DFT results

Calculations on Ni2PbSb3O8 (space group Ama2) with PBE+U yield a ΔH$_{f}$ of -1.52 eV per atom.

With GFN1-xTB (tight binding), we obtain for B$_{2}$NP (space group P3m1, no. 156) (remark: without LO-TO splitting) a top zone-centre optical mode of 938 cm-1.

Calculations on YNiPdAl$_{3}$ (space group P6$_{3}$/mmc, no. 194) with PET-OMat-S (machine-learned potential) yield a bulk elastic modulus of 111 GPa.

With WC, we obtain for LiPtCdGa (space group F-43m, no. 216) a N(E) within ~0.2 eV of E$_{F}$ of 0.291 states/eV per atom and an average band velocity magnitude at E$_{F}$ of 10.91 10⁵ m/s.

With PET-OMat-S (machine-learned potential), we obtain for LaTiFe$_{4}$Si$_{4}$ (space group C2/m, no. 12) (+3% uniaxial strain along [010], other dimensions held) a strain energy of 9.088 meV atom⁻¹ and a longitudinal stress in uniaxial tension (+) or compression (−) of 6.559 GPa.

Calculations on CdHgSe$_{2}$ (space group P-4m2, no. 115) (on the lattice of CdHgS2) with Stillinger-Weber (force field) yield a Hill shear modulus of 26.36 GPa, a Hill-averaged Young's modulus of 70.48 GPa, an elastic stiffness c11 of 109.9 GPa, an elastic stiffness c12 of 47.67 GPa, an elastic stiffness c13 of 58.29 GPa and an elastic stiffness c33 of 99.95 GPa.

Calculations on Fe$_{3}$Co$_{3}$Si$_{2}$ (space group R3m, no. 160) (-1% biaxial strain in the (0001) plane) with BLYP yield a N(E) within ~0.2 eV of E$_{F}$ of 0.527 states/eV per atom, a DOS spin polarization near E$_{F}$ of -20.04 % and a largest atomic spin magnetic moment of 2.697 μB.

Calculations on γ-titanium monoaluminide with DFT (r2SCAN) yield a density of 3.870 g cm⁻³, an average nearest-neighbor distance of 2.812 angstrom, a unit-cell parameter a of 2.812 angstrom, a unit cell dimension c of 4.061 angstrom and a mean distance between the titanium site and the 12 closest atoms of 2.832 angstrom. Measurements on TiAl (tetragonal P4/mmm) find a = 2.826, c = 4.074 Å (phase in multiphase Dy-doped Ti-Al alloy, XRD Rietveld refinement). Measurements on TiAl (γ, tetragonal, P4/mmm) find a density of 3.84 g/cm³.

With PET-MAD-S 1.6 (machine-learned potential), we obtain for TiSnS$_{4}$ (space group Imma, no. 74) a mean atomic volume of 21.8 A^3/atom.

With vdW-DF-cx, we obtain for zirconium orthogermanate (ZrGeO$_{4}$) (space group Cmmm, no. 65) (remark: doubtful: it includes the strain energy of another functional's geometry) a ΔH$_{f}$ of -2.57 eV per atom.

With DFT (PBE), we obtain for GeSi$_{2}$N$_{4}$ (space group Pm, no. 6) (-1% biaxial strain in the (001) plane) a half-trace of the in-plane stress tensor (compression negative) of -4.275 GPa.

With DFT (PBE), we obtain for Ru5Pt3Ag2 (space group Cmmm) (-1.5% uniaxial strain along [100]) a longest Pt bond length in the first coordination shell of 2.835 angstrom and a mean lateral strain ε$_{lat}$ of 0.551 %.